Formula  System  Method  Remark  Binding energy Eb of the fluorine 1s level with respect to the vacuum level of the surface without adsorbates (calibrated to one measured line) [eV]
OH-terminated m-HfO2(001) (7.6 bridging OH nm⁻²)  F atom (bonded to H, and to Hf of the surface; donating an H bond to O) of intact adsorbed HF, surface coverage 0.95 nm⁻²  r2SCAN ΔSCF on r2SCAN+rVV10 geometries  its lab check passed, but had no case like this; at best metastable, as a reacted form is lower  691.32